TiN(111) with a full O overlayer on the next-layer N sites, a third of it H-terminated, carrying O-MoO2Br* from MoO2Br2 + O-H* → O-MoO2Br* + HBr, H2 adsorbed, 0.93 nm² cell
functional: r2SCAN+rVV10
remark: not checked against measurements; the reference surface relaxed to a lower form
E_ads of the molecule (negative = bound): -0.07 eV

bare W(110), H2 adsorbed on a full inhibitor layer of octylphosphonic acid (bound by OctPO3H2 → PC8H18O3* + ½ H2; 5.4 per nm²), 1.48 nm² cell
functional: r2SCAN+rVV10
remark: this method missed its lab check on layers' densities and losses
E_ads of the molecule (negative = bound): -0.24 eV

bare Mo(110) surface, MoO2Cl2 adsorbed on a full inhibitor layer of (dimethylamino)dimethyl(octyl)silane (bound by SiMe2(nOct)(NMe2) → SiC12H28N* + ½ H2; 2.6 per nm²), 1.54 nm² cell
functional: optB88-vdW//r2SCAN+rVV10
remark: not checked against measurements; the adsorbed precursor is ionized, so this holds only at about one per cell
E_ads of the molecule (negative = bound): -1.46 eV

amorphous Al2O3 with 7.2 OH per nm², MoCl5 adsorbed on a full inhibitor layer of benzoic acid (bound by PhCOOH + OH* → C7H5O2* + H2O; 4.5 per nm²), less one molecule per cell,, 1.11 nm² cell
functional: HSE06-D3(BJ)//r2SCAN+rVV10
remark: not checked against measurements; one patch of a glass that a learned potential made; the slab has a lower form
E_ads of the molecule (negative = bound): -0.88 eV

bare Cu(111) surface, (ethylcyclopentadienyl)(pyrrolyl)ruthenium adsorbed on a full inhibitor layer of butanethiol (bound by BuSH → C4H9S* + ½ H2; 6.1 per nm²), less one molecule per cell,, 1.48 nm² cell
functional: optB88-vdW//r2SCAN+rVV10
remark: not checked against measurements
E_ads of the molecule (negative = bound): -0.86 eV

bare cubic TaN(100), distorted, MoO2Cl2 adsorbed on a full inhibitor layer of bis(dimethylamino)dimethylsilane (bound by SiMe2(NMe2)2 → SiC4H12N* + C2H6N*; 1.3 per nm²), less one molecule per cell,, 1.54 nm² cell
functional: optB88-vdW//r2SCAN+rVV10
remark: not checked against measurements; its electronic state is in doubt; the ideal slab's distortion is peculiar to this cell
E_ads of the molecule (negative = bound): -6.18 eV

low-cristobalite SiO2(101) carrying 4.9 Si-H moieties per nm², (cyclopentadienyl)tris(dimethylamido)hafnium adsorbed, 1.63 nm² cell
functional: rev-vdW-DF2//r2SCAN+rVV10
remark: not checked against measurements
E_ads of the molecule (negative = bound): -0.56 eV

amorphous TiO2 with 4.1 OH per nm², carrying the product of O-H* + MoOCl4 → O-MoOCl3* + HCl, H2 adsorbed, 1.46 nm² cell
functional: rev-vdW-DF2//r2SCAN+rVV10
remark: not checked against measurements; one patch of a glass that a learned potential made
E_ads of the molecule (negative = bound): -0.06 eV

bare Pt(111), H2O adsorbed on a full inhibitor layer of butanethiol (bound by BuSH → C4H9S* + ½ H2; 5.4 per nm²), 1.67 nm² cell
functional: r2SCAN+rVV10
remark: this method missed its lab check on layers' densities and losses; the reference surface relaxed to a lower form
E_ads of the molecule (negative = bound): -0.30 eV

amorphous HfO2 with 6.7 OH per nm² after the reaction O-H* + Ru(EtCp)(dmpd) → O-Ru(EtCp)* + Hdmpd, H2 adsorbed, 1.19 nm² cell
functional: HSE06-D3(BJ)//r2SCAN+rVV10
remark: not checked against measurements; one patch of a glass that a learned potential made; the reference surface relaxed to a lower form
E_ads of the molecule (negative = bound): -0.23 eV

bare Ru(0001) surface, Si(NCO)4 adsorbed, 1.01 nm² cell
functional: r2SCAN+rVV10
E_ads of the molecule (negative = bound): -2.86 eV

Cl-passivated Si(100)-2×1 with each dimer atom bonded to one Cl, methoxo(methyl)bis(methylcyclopentadienyl)hafnium adsorbed, 1.18 nm² cell
functional: rev-vdW-DF2//r2SCAN+rVV10
remark: not checked against measurements
E_ads of the molecule (negative = bound): -0.57 eV

β-Si3N4(0001) with 6.0 Cl and 6.0 NH per nm², tetrakis(ethylmethylamido)hafnium adsorbed, 1.50 nm² cell
functional: optB88-vdW//r2SCAN+rVV10
remark: not checked against measurements
E_ads of the molecule (negative = bound): -0.90 eV

native oxide of Co metal (wurtzite CoO(0001) model, 5.7 bridging OH groups per nm²), tricarbonyl(trimethylenemethane)ruthenium adsorbed on a full inhibitor layer of aniline (bound by aniline + OH* → C6H6N* + H2O; 3.6 per nm²), 1.40 nm² cell
functional: optB88-vdW//r2SCAN+rVV10
remark: not checked against measurements; this method nearly closes the oxide's gap
E_ads of the molecule (negative = bound): -0.82 eV

hydroxylated monoclinic ZrO2(-111), with 4.5 bridging OH per nm², carrying the product of Ru(chd)(CO)3 → Ru(chd)(CO)2* + CO, H2 adsorbed, 1.33 nm² cell
functional: r2SCAN+rVV10
remark: not checked against measurements
E_ads of the molecule (negative = bound): -0.12 eV

hydroxylated wurtzite ZnO(0001) (5.6 bridging OH/nm²), MoO2Cl2 adsorbed on a full inhibitor layer of (dimethylamino)trimethylsilane (bound by SiMe3(NMe2) + H* → SiC3H9* + C2H7N; 2.8 per nm²), 1.44 nm² cell
functional: rev-vdW-DF2//r2SCAN+rVV10
remark: not checked against measurements; the polar slab has an unscreened field
E_ads of the molecule (negative = bound): -0.24 eV